Q: What does optB88-vdW give for Ca3Rh8In (R3m)?
A: The DOS near E_F (about ±0.4 eV) is 1.037 states/eV per atom.

Q: What does HSE06 give for substitutional cobalt on the iron site (CoFe) (13-fold site) in diiron silicide (Fe2Si) (P-62m) (1/18 substitution)?
A: The DOS near E_F (about ±0.4 eV) is 0.300 states/eV per atom, the near-E_F spin polarization is -14.91 %, the total magnetic moment per cell is 42.84 μ_B and the highest spin magnetic moment among all atomic sites is 2.958 μ_B.

Q: What does AM05 give for substitutional carbon on the nitrogen site (CN) (site 1 of 8) in W5Cr3N8 (P3m1) (C doping level: 12.5%)?
A: The DOS near E_F (about ±0.4 eV) is 0.571 states/eV per atom, the near-E_F spin polarization is 19.95 %, the total magnetic moment per cell is 4.971 μ_B and the highest spin magnetic moment among all atomic sites is 1.806 μ_B.

Q: What does GGA-PBEsol give for a neutral Ni vacancy in Pt4Ni3 (R3) (28-atom cell)?
A: The DOS near E_F (about ±0.4 eV) is 1.479 states/eV per atom, the near-E_F spin polarization is -32.42 %, the total magnetic moment per cell is 12.01 μ_B and the highest spin magnetic moment among all atomic sites is 0.749 μ_B.

Task: estimate the r²SCAN result for substitutional copper on the silver site (CuAg) in Y2Pd5Ag (I4/mmm) (1/4 substitution) (remark: doubtful).
Answer: DOS near E_F (about ±0.4 eV) 0.164 states/eV per atom

Q: What does r²SCAN+rVV10 give for a neutral B interstitial in LiNiH3 (Pm-3m) (40-atom cell)?
A: The DOS near E_F (about ±0.4 eV) is 0.143 states/eV per atom.

Task: estimate the HSE06 result for substitutional lithium on the gallium site (LiGa) (site 1 of 3) in Sr2Ir3PtGa4 (P-4m2) (1/16 substitution).
Answer: DOS near E_F (about ±0.4 eV) 0.288 states/eV per atom

Task: estimate the GGA-PBEsol result for LaAu2GaSi (P4/nmm).
Answer: DOS near E_F (about ±0.4 eV) 0.370 states/eV per atom

Task: estimate the r²SCAN result for a neutral Co vacancy (site 1 of 3) in Mn6Co5Pt (Immm) (24-atom cell).
Answer: DOS near E_F (about ±0.4 eV) 0.887 states/eV per atom, near-E_F spin polarization 34.21 %, total magnetic moment per cell 50.16 μ_B and highest spin magnetic moment among all atomic sites 3.437 μ_B

Task: estimate the r²SCAN+SOC result for a neutral N interstitial in Y8Ge3SbTe4 (R-3m) (32-atom cell).
Answer: DOS near E_F (about ±0.4 eV) 0.161 states/eV per atom

Task: estimate the r²SCAN result for a neutral vacant copper site (VCu) in Pt3Cu2 (R-3m) (supercell size: 35 atoms).
Answer: DOS near E_F (about ±0.4 eV) 0.820 states/eV per atom

Q: What does HISS give for perovskite strontium ferrate(IV)?
A: The DOS near E_F (about ±0.4 eV) is 0.074 states/eV per atom, the near-E_F spin polarization is 99.98 %, the shear modulus (VRH average) is 111.3 GPa, the aggregate Young's modulus Y (VRH) is 275.9 GPa, the second-order elastic constant C11 is 302.2 GPa and the second-order elastic constant C12 is 113.9 GPa.

Q: What does PBEsol+SOC give for La substituting for U in UNCl (P4/nmm) (1 in 8) (remark: doubtful)?
A: The DOS near E_F (about ±0.4 eV) is 1.360 states/eV per atom, the total magnetic moment per cell is 9.1 μ_B, the highest spin magnetic moment among all atomic sites is 1.333 μ_B and the maximum absolute m_orb over all atomic sites is 1.649 μ_B.

Task: estimate the HSE06 result for substitutional boron on the carbon site (BC) (next to 3 Mo and 3 Zr) in Zr2TiMoC4 (R3m) (1/16 substitution).
Answer: DOS near E_F (about ±0.4 eV) 0.178 states/eV per atom

Q: What does optB86b-vdW give for LaMnRuP2 (I-4m2)?
A: The DOS near E_F (about ±0.4 eV) is 0.721 states/eV per atom.

Q: What does rev-vdW-DF2 give for Pd substituting for Ta (site 1 of 2) in 6R-TaS2 (R3m) (1 in 8)?
A: The DOS near E_F (about ±0.4 eV) is 0.540 states/eV per atom.

Q: What does r²SCAN give for Al substituting for Sb in RhGaSb (F-43m) (1 in 8)?
A: The DOS near E_F (about ±0.4 eV) is 0.433 states/eV per atom.

Q: What does GGA-PBEsol give for Mo2Co5Rh (Amm2)?
A: The DOS near E_F (about ±0.4 eV) is 0.890 states/eV per atom, the near-E_F spin polarization is -1.16 %, the highest spin magnetic moment among all atomic sites is 0.483 μ_B and the energy of mixing ΔE_mix (reference states: MoCo3 and MoRh3, both in space group P63/mmc) is 25.23 meV per atom.

Task: estimate the HSE06 result for a neutral vacant nitrogen site (VN) (next to 6 Ta) in Ta5Nb3C2N2 (P3m1) (supercell size: 48 atoms).
Answer: DOS near E_F (about ±0.4 eV) 0.370 states/eV per atom

Q: What does v2-sregTM give for Ba2Ga3Al4Ge (P-4m2)?
A: The DOS near E_F (about ±0.4 eV) is 0.268 states/eV per atom.

Q: What does SG4 give for MoP2 (Cmc21)?
A: The DOS near E_F (about ±0.4 eV) is 0.186 states/eV per atom.

Q: What does r²SCAN+SOC give for substitutional silver on the indium site (AgIn) in Rh7In (Fm-3m) (1/4 substitution)?
A: The DOS near E_F (about ±0.4 eV) is 1.102 states/eV per atom.

Q: What does OFR2 give for a neutral nitrogen interstitial defect (N(i)) in La9In3C2 (P-3m1) (supercell size: 28 atoms)?
A: The DOS near E_F (about ±0.4 eV) is 0.698 states/eV per atom.

Q: What does HSE06 give for substitutional germanium on the carbon site (GeC) in Hf4SiC2 (P21/m) (1/8 substitution)?
A: The DOS near E_F (about ±0.4 eV) is 0.318 states/eV per atom.